DFT results

Calculations on Ga on Al's site next to interstitial N in wurtzite AlN (P63mc) (charge +1, spin 1, about Cs symmetry, nucleus: N with 1 N at 1.27 Å, 1 Al at 1.90 Å and 1 Ga at 1.96 Å, part of the defect and with the most spin) with hybrid DFT (HSE06) yield a principal component of A(¹⁴N) with the smallest absolute value of 8.86 MHz, a ¹⁴N principal hyperfine coupling constant (middle by magnitude) of -13.0 MHz, a ¹⁴N HFC tensor principal value of greatest magnitude of 37.4 MHz and a core-polarization contribution to the ¹⁴N isotropic hyperfine coupling constant of -23.2 MHz.

With hybrid DFT (HSE06), we obtain for the Mg-B pair (Mg_B–B_N) in hexagonal BN (at the measured lattice, charge 0, spin 1/2, about C1 symmetry, nucleus: N with 3 B at 1.45 Å, 3.09 Å from the atom with the most spin) a principal component of A(¹⁴N) with the smallest absolute value of 2.69 MHz, a ¹⁴N principal hyperfine coupling constant (middle by magnitude) of 2.76 MHz, a ¹⁴N HFC tensor principal value of greatest magnitude of 6.07 MHz and a core-polarization contribution to the ¹⁴N isotropic hyperfine coupling constant of -0.95 MHz.